Calculated properties

| Compound | Space group | Case | Method | Result |
|---|---|---|---|---|
| CdZn3STe3 | R3m | - | r2SCAN+D3(BJ)-ATM | static dielectric constant 10.4 |
| monoclinic MgAg2SiSSe3 | Cm | - | r²SCAN | average volume per atom 24.2 Å3/atom |
| tetragonal MoCrN | P4/nmm | at the lattice parameters of NbCrN | r²SCAN | nearest-neighbor distance averaged over all atoms 2.044 Å; mean Mo-site bond distance (CN = 5) 2.183 Å |
| AlTaO4 | F-43m | on the lattice of GaTaO4 | r²SCAN | nearest-neighbor distance averaged over all atoms 1.801 Å; mean Al-site bond distance (CN = 4) 1.789 Å |
| orthorhombic LaMoN3 | Ama2 | at the lattice parameters of YMoN3 | WC | calculated VBM–CBM gap 1.11 eV |
| triclinic CaAg2SiS3Se | P1 | - | PET-OMAD-S (machine-learned potential) | average volume per atom 21.2 Å3/atom |
| monoclinic Hg2Sn2Bi3As | C2 | - | HSE | density of electronic states g(E) within roughly 0.4 eV on either side of the Fermi level 0.094 states/eV per atom |
| orthorhombic Sr2CdO3 | Immm | - | GGA-PBEsol | formation energy -2.22 eV/atom |